compound & space group & case & theory & remark & result \\
\hline
Ba4LaSn3O12 & Im-3m & neutral Ba vacancy, 40-atom cell & GGA-PBEsol & - & mean outward displacement of first-shell atoms from the defect site 0.176 Å; largest atomic shift in the host crystal 0.202 Å \\
Mg2Cd2Hg4Te7Se & I4mm & - & mBEEF & doubtful: it includes the strain energy of another functional's geometry & mixing enthalpy with respect to P4mm MgCdHg2Te4 and P4mm MgCdHg2Se4 25.95 meV/atom \\
(100)-oriented BaSrCa2Sb2O surface & I4mm, tetragonal & 9.6 Å slab & HISS & - & conduction band minimum below the vacuum level 2.1 eV \\
ordered Cd0.25Zn0.75S0.5Se0.5 & Cm, monoclinic & - & HSE & - & ΔE_f -0.9 eV/atom \\